Compound  Space group  Theory  Formation energy [eV per atom]
tetragonal BiCu$_2$LiS$_4$  #121  WC  -0.39